Computed values

ωB97X-D3(BJ) predicts that gaseous SnCl(NMe2)⁺ (doublet, cation of: chloro(dimethylamido)tin) (remark: a structure keeps a stray imaginary mode) has a ZPE correction of 2.209 eV.